Calculated properties

According to r2SCAN, Sn incorporated on the Si sublattice next to a H interstitial in alpha-quartz silica (most favourable atomic arrangement for each defect charge) (remark: not checked against measurements) has a relaxation volume for q = +1, E_F at the VBM of 10.2 Å3, a relaxation volume ΔV_rel of the +1 charge state, Fermi energy at the conduction band edge of 25.1 Å3, a strain derivative of the defect formation energy, dE_f/dε, for biaxial tension in the (001) plane, q = +1, E_F at the VBM of -42 meV/%, a strain sensitivity of the defect formation energy under [100] uniaxial tensile stress, signed minimum over orientations (q = +1, Fermi level at VBM) of -47 meV/% and an upper limit over orientations of the formation energy vs. tensile strain slope, uniaxial stress along [100], charge +1, Fermi energy at the valence band edge of 24 meV/%.
According to PBEsol on HSE06 geometries, F incorporated on the O sublattice next to F incorporated on the O sublattice in ferroelectric orthorhombic hafnium oxide (charge +1, spin 1/2, on the O site with 3 Hf at a mean 2.10 Å and the O site with 3 Hf at a mean 2.10 Å, about C1 symmetry, nucleus: Hf with 7 O at 2.06 to 2.23 Å, 3.33 Å from the atom with the most spin) (remark: this charge is never the stable one; the electron may be partly the host's own) has a ∫(ρ↑ − ρ↓) dV over the atom's Voronoi cell of 0.075 electrons.